Simulation summary

1. BaCaRh4In2 in P2/m, +3.6% biaxial strain in the (001) plane: r2SCAN longest In–neighbour distance in the first coordination sphere 2.740 Å, strain component in the direction normal to (001) -3.116 %